First-principles data

compound, system, functional, remark, "adsorption energy, with more negative values meaning stronger binding [eV]"
"O3 on Ru(10-15) precovered with C6H10 (2,3-dimethylbutadiene) at 1.2 per nm²", "1.69 nm² cell, dmbd: 2,3-dimethylbutadiene", r²SCAN+rVV10//rev-vdW-DF2, "the same calculation in rev-vdW-DF2 missed its lab check on clean surfaces; includes a transfer of charge that depends on the cell, and is probably overstated; an adsorbed state may be short-lived; only a state on top of the layer, and a chemisorbed one may have been missed; it may split as it lands", -0.83